Computed values

crystal & symmetry & case & method & remark & result \\
\hline
hydroxylated monoclinic ZrO$_{2}$ ($\bar{1}$11) with terminal OH, bridging OH and H$_{2}$O densities of 2.3, 2.3 and 2.3 nm⁻² respectively & - & reaction O-H* + ZrCp(NMe2)3 → O-Zr(C5H5)(NMe2)2* + HNMe2 (first ligand exchange), in-plane supercell area 1.33 nm² & rev-vdW-DF2//r2SCAN+rVV10 & not checked against measurements; includes a rearrangement after desorption & ΔE$_{des}$ of the gaseous product -0.34 eV \\
amorphous In-Ga-Zn oxide (In:Ga:Zn = 4:2:3) & - & metal with the most spin at an O vacancy holding one H (charge 0; with one electron trapped on metals) & HSE06 on r2SCAN geometries & not checked against measurements; a learned potential made the glass; this method's Ga and In couplings were 30 to 70% too small in two measured radicals; the isotropic part lacks core polarization; such forms are almost never the stable ones; most sites may ionize in a larger cell; some sites have a separate and much higher structure than the next lower charge's & mean ¹¹⁵In Fermi-contact coupling over 8 sites that are In 4129 MHz; ¹¹⁵In isotropic hyperfine constant A$_{iso}$ (lowest of the 8 sites at which that atom is In) 2384 MHz; maximum isotropic ¹¹⁵In hyperfine coupling constant among 8 sites where that atom is In 6876 MHz; 1σ of the isotropic ¹¹⁵In HFC over 8 sites where that metal is In 1702 MHz; ¹¹⁵In Fermi-contact hyperfine coupling, mean of the 3 sites with 3 bonded O 5121 MHz; ¹¹⁵In Fermi-contact hyperfine coupling, mean of the 3 sites with 4 bonded O 4053 MHz \\
Zn2SnO4 (P4122) with Sb on 12.5% of the Zn sites (3.1×10²¹ cm⁻³) & - & periodic array of neutral dopants, site beside 4 O, at the undoped r2SCAN lattice, site symmetry 2, no spin-orbit coupling & DFT-r2SCAN & not checked against measurements; its carriers are neither clearly free nor bound & ⟨E⟩ of the Sb p level in the conduction band w.r.t. the valence band top 5.08 eV; bottom of the Sb p level in the conduction band (above the valence band edge) 4.17 eV; top of the antimony p level in the conduction band, referenced to the valence band top 5.87 eV; filling fraction of the Sb p level lying in the CB 0.0 %; share on Sb of the Sb p level in the conduction band 37 % \\
IrO$_{2}$/ZnO/IrO$_{2}$ stack in short circuit ((0001)-oriented wurtzite film, O-terminated (101) electrodes) & - & 8 cation planes thick, rutile IrO2 strained to fit the film, abrupt single-domain model & PBEsol with a finer k-mesh on r2SCAN+rVV10 geometries & the same calculation in HSE06 missed its lab check; sensitive to spin; a band edge is near the Fermi level in r2SCAN+rVV10, so carriers may spill into the film & Φ$_{n}$ (P pointing away from the interface) 0.28 eV; n-type Schottky barrier with polarisation pointing towards the interface -0.31 eV; depth of the valence-band maximum below the electrode Fermi level (P away from the interface) 0.44 eV; hole Schottky barrier height with polarization pointing toward the interface 1.02 eV \\
zinc-blende GaAs & F-43m & S on As's site next to a vacancy of Ga, charge 0, spin 1, about Cs symmetry, nucleus: S with 3 Ga at 2.37 Å, part of the defect, 4.01 Å from the atom with the most spin & DFT-HSE06 & the ground state is unsure; the isotropic part lacks core polarization & ³³S principal hyperfine coupling constant of smallest magnitude -0.40 MHz; ³³S A-tensor eigenvalue with the middle absolute value -0.66 MHz; ³³S A-tensor eigenvalue with the largest absolute value -1.07 MHz \\
surface Rh(CH$_{2}$CHCH$_{2}$)(CO)$_{2}$ splitting into Rh(CO)$_{2}$ and CH$_{2}$CHCH$_{2}$, all adsorbed, on Al/Rh-terminated RhAl(110) precovered with 2.0 CH$_{3}$CH(CH$_{2}$)CH$_{3}$ per nm² & - & slab cell with a surface area of 1.01 nm² & rev-vdW-DF2 & the layer rearranges into a higher form than its reference, and a lower one may exist & Rh-C bond length in the transition state (breaking bond) 3.52 Å; ν‡ (magnitude of the imaginary frequency, fixed slab) 37 cm⁻¹; q$_{Bader}$(ads) at the TS -1.52 e; ZPE correction to E$_{a}$,fwd -0.03 eV \\
HfZrO$_{4}$ & Pc, no. 7 & aluminum–lanthanum defect pair ($\mathrm{Al_{Zr}}$–$\mathrm{La_{Hf}}$), polar orthorhombic phase, Hf and Zr in alternate (001) planes, charge -1, spin 1/2, about C1 symmetry, nucleus: Zr with 7 O at 2.02 to 2.36 Å, 3.66 Å from the atom with the most spin & DFT-HSE06 & this charge is never the stable one; the isotropic part lacks core polarization & b(⁹¹Zr) (axial hf coupling, A∥ = a + 2b) -1.52 MHz \\
HfI$_{4}$···CH$_{3}$CH(CH$_{3}$)OH reactant complex on the gas-phase protonolysis pathway to Hf(CH$_{3}$CH(CH$_{3}$)O)I3 + HI & - & multiplicity: singlet & ωB97X-D3(BJ) & - & r_H–I (bond formed during the reaction) 2.77 Å; H–I Mayer BO (bond made in the reaction) 0.04 \\
Al$_{3}$O$_{3}$N in non-crystalline form & - & reaction Al-N + NH3 → Al-NH2 + H-N of one molecule with one Al-N bond, for the bond with the lowest-energy transition state found & r2SCAN on r2SCAN+rVV10 geometries & barely checked against measurements; a learned potential made the glass; probably about 0.2 eV too low, to judge by coupled cluster on molecules; the search is unsure in glasses with a metal; the molecule may have easier ways to react; includes the molecule's move from another atom, where it may react more easily & activation barrier ΔE‡ referenced to the molecule's most stable precursor state at the bond 0.03 eV \\
amorphous In-Zn-O with In:Zn = 2:1 & - & O atom (neighbours In at 2.03 Å (which has 4 O), In at 2.05 Å (4 O), In at 2.17 Å (6 O); 2.59 Å from the defect) at an O vacancy (charge +2; the missing O was bonded to 4 In; nearest metals In at 2.4 Å, In at 2.5 Å, In at 2.5 Å, In at 2.7 Å and Zn at 3.5 Å) & DFT-r2SCAN & not checked against measurements; a learned potential made the glass; without the cell's charged background, about 0.2 eV higher per unit of positive charge; with the core hole its sign may differ & initial-state contribution to the O 1s binding energy shift from the average over O atoms in the defect-free film 0.21 eV; initial-state ΔBE(O 1s) vs. the same atom without the defect 0.45 eV \\
baddeleyite-type HfO$_{2}$ & - & carbon–tin defect pair ($\mathrm{C_{O}}$–$\mathrm{Sn_{Hf}}$), charge +1, spin 1/2, on the O site with 3 Hf at a mean 2.08 Å, about C1 symmetry, nucleus: Hf with 7 O at 2.04 to 2.25 Å, 3.07 Å from the atom with the most spin & PBEsol on HSE06 geometries & this charge is never the stable one & net spin within the atom's Voronoi cell 0.009 electrons \\
bixbyite In$_{2}$O$_{3}$ & - & nitrogen–vacancy defect pair ($\mathrm{N_{O}}$–$\mathrm{v_{In}}$), charge 0, spin 1, on the In site with 6 O at a mean 2.19 Å, about C1 symmetry, nucleus: In with 5 O at 2.10 to 2.20 Å and 1 N at 2.54 Å, 2.54 Å from the atom with the most spin & PBEsol on HSE06 geometries & the isotropic part lacks core polarization & indium-115 isotropic HFC constant 92.7 MHz; anisotropic ¹¹⁵In hyperfine interaction constant b (A∥ = a + 2b) 9.94 MHz \\
Zr(OH)$_{4}$(H$_{2}$O)$_{2}$ + C$_{4}$H$_{6}$O$_{5}$ = Zr(C$_{4}$H$_{4}$O$_{5}$)(OH)$_{2}$(H$_{2}$O)$_{2}$ + 2 H$_{2}$O (aqueous) & - & ligand, in any protonation state: L-malate & r2SCAN-D4/SMD//B3LYP-D4 with no outer waters & not checked against measurements, and ωB97M-V/SMD's mean absolute error on binding constants is 9.3 log units & log_10 K (25 °C) 9.6 \\
zinc-blende ZnSe & - & nitrogen–vacancy defect pair ($\mathrm{N_{Se}}$–$\mathrm{v_{Se}}$), ground-state configuration in each charge state & DD-r2SCAN & not checked against measurements & defect relaxation volume in charge state +1 at E$_{F}$ = E$_{VBM}$ -9.2 Å³; relaxation volume ΔV$_{rel}$ of the +1 charge state, Fermi energy at the conduction band edge 2.0 Å³; lower bound over defect orientations of the formation energy change per unit tensile biaxial strain in the (001) plane, charge +1, Fermi level at VBM 6 meV/%; maximum dE_f/dε over defect orientations for biaxial tensile strain in the (001) plane, q = +1, E$_{F}$ at the VBM 45 meV/%; strain derivative of the defect formation energy for uniaxial stress along [110] (tensile strain positive), charge state +1, E$_{F}$ at the VBM, minimum over defect orientations -13 meV/%; upper limit over orientations of the formation energy vs. tensile strain slope, uniaxial stress along [110], charge +1, Fermi energy at the valence band edge 24 meV/% \\
ZrSiO4 & I41/amd & Al on Si's site next to interstitial H, charge 0, C1 symmetry, local vibrational mode: the 3rd highest of 4, a bend or wag of H across its bond to O, in a phonon gap & RPBE at r2SCAN's lattice & its lab check passed, but had no case like this & mode frequency (harmonic) 784 cm⁻¹ \\
polar orthorhombic (Pca21) HfO2 with Ca on 3.12% of the cation sites and Ta on 6.25% of the cation sites & - & stress-free, one quasi-random Hf29Ta2CaO64 cell & DFT (LDA) & - & mean strain-clamped static permittivity, electronic plus ionic 21.6; static k value along the long a-axis at fixed strain 19.5; static relative permittivity ε$_{r}$ along the b axis at constant strain 24.1; low-frequency dielectric constant along [001], the polar axis, at constant strain 21.2 \\
m-phase HfO$_{2}$(010) film between TiN(001) contacts with 7.5 added oxygen atoms per square nanometer & - & N atom (bonded to 4 Ti at 1.97 to 2.21 Å; 2.4 Å from the defect's centre; 0.5 Å into the electrode from the electrode's outer plane) at interstitial F (0.6 Å outside the electrode's outer plane) in a stack & PBEsol ΔSCF on r2SCAN geometries & atoms' shifts narrowly missed their lab check; one small model of the interface; includes a wider rearrangement of the stack; atoms move off their sites & N 1s binding energy shift with respect to the same atom without the defect -0.65 eV; initial-state contribution to the N 1s core-level shift relative to the same atom without the defect -0.56 eV; final-state relaxation contribution to the N 1s BE shift vs. the same atom with no defect -0.09 eV \\
Zn substituting for Cu at the (112)[1-10] symmetric tilt grain boundary in θ-CuAl2 & - & one solute atom per 0.83 nm² & RPBE & not checked against measurements & ΔE$_{seg}$ for the lowest-energy segregation site, bulk CuAl$_{2}$ substitutional reference (negative = attractive) -0.13 eV \\
silicon-rich hydrogenated amorphous silicon nitride (SiN:H) with 13% H (modelled as Si52N56H16) & - & reaction Si-Si + NH3 → Si-NH2 + H-Si of one molecule with one Si-Si bond, at one 2.34 Å bond picked as typical, with the attacked Si bonded to 3 N and 1 Si, and the leaving Si to 2 N and 2 Si at angles of 98°, 118° and 121° to the bond & PBE0-D3(BJ) on r2SCAN+rVV10 geometries & barely checked against measurements; the glass is a bond-switching model; other bonds change too; probably about 0.2 eV too low, to judge by coupled cluster on molecules; includes the molecule's move from another atom, where it may react more easily; leaves out any barrier to the bond's final parting & activation barrier ΔE‡ referenced to the molecule's most stable precursor state at the bond 1.42 eV \\
(111)-oriented TiN with O on every N site of the next growth layer and H attached to one of every three such O atoms & - & F atom (in HF, which has no bond to the surface; bonded to H; donating an H bond to O) of reacted ClF3 (split into Cl (on Ti), 2 × F (on Ti) and HF (with H from the slab, with no bond to the surface)), at a coverage of 1.08/nm² & PBEsol ΔSCF on r2SCAN+rVV10 geometries & not checked against measurements; an idealized termination; other products may be lower & ΔE$_{B}$(F 1s) + Φ(adsorbate-free surface), relative to the average over 3 F bonded to Cl in gaseous ClF$_{3}$ -4.19 eV \\
4H-SiC & - & hydrogen–oxygen defect pair ($\mathrm{H_{i}}$–$\mathrm{O_{i}}$), N↑ − N↓ equivalent to 1 μB at q = 0 and 0 μB at q = -1, higher-lying local minimum at q = -1 & DFT-r2SCAN & one charge is never the lowest (negative U); one charge would lose its carrier to a band; from an extrapolated curve; such barriers missed their lab check, and real ones can be far lower & Marcus barrier for electron capture in charge state 0 0.20 eV; Marcus barrier for valence-band hole capture by the -1 charge state 2.44 eV \\
gaseous In(EtCp)Me2 & - & name: (ethylcyclopentadienyl)dimethylindium & G0W0@ωB97X-D3(BJ)//ωB97X-D3(BJ) & not checked against measurements & IE of occupied level 14, numbered from the top with degenerate levels merged 20.1 eV; IE of occupied level 15, numbered from the top with degenerate levels merged 21.5 eV; IE of occupied level 16, numbered from the top with degenerate levels merged 21.9 eV; IE of occupied level 17, numbered from the top with degenerate levels merged 23.8 eV; IE of occupied level 18, numbered from the top with degenerate levels merged 23.9 eV; IE of occupied level 19, numbered from the top with degenerate levels merged 24.5 eV \\
FeSi-type RuSi & P213 & interstitial Pd & r2SCAN with HSE06 band edges & an unsure finite-size correction; a lower state may be missing; spin-orbit coupling matters here, and is left out; less sure for a partly filled d or f shell; this method missed its lab check & acceptor ionization energy (0/−) 0.48 eV; E$_{CBM}$ - E(0/−) 0.26 eV \\
a Ga dangling bond (backed by three N) near the interface of SiO2 on the polar faces of GaN & - & 0.7 Å into the GaN from interface 1, the Ga face, (0001), of GaN against SiO2, total charge 0, reaction: Ga• + HCl → Ga-Cl + H & LC-ωPBE & one path at one site in one model; the released atom ends up bonded, not free; an end point may not be fully relaxed; more than one step, with one saddle converged; not checked against measurements & transition-state energy, E$_{TS}$, with the bare neutral dangling bond and HCl in the gas phase as the energy zero 1.75 eV \\
amorphous In-Ga-Zn oxide (In:Ga:Zn = 3:1:2) & - & Zn atom (bonded to 4 O; 4.00 Å from the defect) at an O vacancy (charge 0; the missing O was bonded to 2 In, 1 Ga and 1 Zn; nearest metals In at 1.7 Å, Ga at 1.8 Å, In at 2.7 Å, Zn at 2.7 Å and Ga at 3.6 Å) & DFT-r2SCAN & not checked against measurements; a learned potential made the glass; with the core hole its sign may differ & initial-state contribution to the Zn 1s binding energy shift from the average over Zn atoms in the defect-free film -0.35 eV; initial-state ΔBE(Zn 1s) vs. the same atom without the defect 0.02 eV \\
reaction I2* → 2 I* on Al-terminated D023-ZrAl3(110) & - & - & harmonic transition-state theory on r2SCAN+rVV10//rev-vdW-DF2 & the same calculation in rev-vdW-DF2 missed its lab check on barriers; no saddle was found on the path & log10 of the forward rate constant in s⁻¹ at 200 °C 13.0; log10 of the forward rate constant in s⁻¹ at 300 °C 13.1; log10 of the forward rate constant in s⁻¹ at 400 °C 13.1; log₁₀(k_−1/s⁻¹), reverse step, per site with θ = 1 for each reacting adsorbate, T = 300 °C -10.2; log10 of the reaction probability per gas-surface collision at 300 °C 0.0 \\
uncovered (100) face of Si$_{0.5}$Ge$_{0.5}$, reconstructed into asymmetric dimers with primitive (2×2) periodicity & - & Zr atom (bonded to 4 Cl, and to 2 Ge of the surface) of intact adsorbed ZrCl4, at a coverage of 0.82/nm² & HSE06 ΔSCF on r2SCAN+rVV10 geometries & its lab check passed, but had no case like this; one random arrangement of the alloy; its calibration, in a metal, may not carry over; less sure, as electrons probably drifted into a level that the hole pulls down; less sure for a transition metal in a compound & binding energy E$_{b}$ of the zirconium 3d5/2 level with respect to the vacuum level of the surface without adsorbates (calibrated to one measured line) 186.61 eV \\
HfSiO$_{4}$ & I4$_{1}$/amd, no. 141 & nitrogen–silicon defect pair ($\mathrm{N_{O}}$–$\mathrm{Si_{Hf}}$), charge +1, atom: N with 1 O at 1.52 Å and 2 Si at 1.80 to 1.86 Å, part of the defect & DFT-r2SCAN & - & QTAIM atomic charge of N in the ground state -1.25 e \\
amorphous In-Ga-Zn-O (In:Ga:Zn = 2:1:2) & - & O atom (neighbours Zn at 1.91 Å (which has 3 O), In at 2.23 Å (6 O), In at 2.24 Å (6 O); 2.44 Å from the defect) at an O vacancy with one H 3.3 Å away (charge 0; as H on metal; the missing O was bonded to 1 In, 1 Ga and 1 Zn; the metals nearest to the vacant site are In at 1.7 Å, Zn at 2.1 Å, In at 2.2 Å, Ga at 3.4 Å and In at 3.5 Å) & LAK on r2SCAN geometries & a learned potential made the glass; this form is never the stable one in HSE06 & s-orbital spin population in the atom's PAW sphere 0.004 electrons; spin-up minus spin-down p occupancy of the atom's PAW sphere 0.052 electrons \\
reactant complex of the gas-phase protolysis Cu(P(CH3)3)Cp + HCOOH → Cu(P(CH3)3)(HCOO) + CpH & - & multiplicity: singlet & PW6B95-D3(BJ)//ωB97X-D3(BJ) & not checked against measurements & relative enthalpy ΔH at 298 K (isolated reactants taken as zero) -32.5 kJ mol⁻¹ \\
elementary step SiH$_{3}$Cl* → SiH$_{3}$* + Cl* on NiSi(111) (Ni/Si termination, PF$_{3}$ precoverage 2.6 nm⁻²) & - & slab cell with a surface area of 1.16 nm² & optB88-vdW//rev-vdW-DF2 & the same calculation in rev-vdW-DF2 missed its lab check on clean surfaces' barriers; the clean surface was searched harder than the layer & difference in gas-referenced transition-state energy between the covered and clean surfaces (covered − clean) 0.02 eV \\
an O vacancy near the interface of Si4O5N2 on Si(001) & - & 1.3 Å into the Si from interface 2, total charge 0, reaction: Si-Si + H2 → Si-H + H-Si & DFT-r2SCAN & one path at one site in one model; not checked against measurements & forward energy barrier 0.99 eV; E$_{TS}$ − E$_{FS}$ 1.44 eV; total-energy change from initial to final state -0.45 eV \\